HfZrSn2O8 in Pmmm; MACE-MPA-0 (machine-learned potential); volume per atom: 12.8 A^3/atom
GaCrP in P-62m; DFT-PBE; density of states within about 0.2 eV of the Fermi energy: 0.710 states/eV per atom; spin polarization around the Fermi energy: -1.50 %; highest spin magnetic moment among all atomic sites: 0.810 μB
MoRu in P-6m2; DFT-r2SCAN (remark: without LO-TO splitting); highest Γ-point phonon frequency: 141 cm-1
fluorite-type SrCl2, +1% biaxial strain in the (001) plane; DFT-PBEsol (remark: without LO-TO splitting); highest Γ-point phonon frequency: 182 cm-1
ZnSe in P4/nmm, +3% biaxial strain in the (001) plane, other dimensions held; revPBE+D3(BJ); calculated band gap: 1.14 eV; vs experiment: unstrained ZnSe (F-43m): band gap 2.58 eV (298 K, direct)
BiSbS3, 2D sheet, +0.8% biaxial strain in its plane; DFT-PBEsol; lowest ω_opt(Γ) (< 0 if imaginary): 48.26 cm-1
ordered CdS0.875Se0.125 in P3m1, +4.5% uniaxial strain along [1-100]; PET-OMAD-S (machine-learned potential); strain energy E_s: 7.759 meV per atom; uniaxial normal stress (compression negative): 2.310 GPa
AuCu3O2 in R-3m; DFT-PBEsol; formation energy per atom: -0.23 eV per atom
LaBiAl2O6 in I-42m, +1.5% uniaxial strain along [100], other dimensions held; DFT-r2SCAN; strain energy E_s: 2.530 meV per atom; uniaxial normal stress (compression negative): 5.344 GPa
Nb3MoRu5Co3 in Pmm2, +2% uniaxial strain along [001], other dimensions held; MACE-MPA-0 (machine-learned potential); strain energy E_s: 5.023 meV per atom; uniaxial normal stress (compression negative): 5.553 GPa
α-Ga2O3 in R-3c; DFT-HSE06; calculated band gap: 4.55 eV; vs experiment: band gap 5.1 eV (α, corundum)
gamma-Si3N4 in Fd-3m, +1.8% shear strain between [001] and [110]; DFT-PBE; strain energy E_s: 2.792 meV per atom; shear stress: 5.879 GPa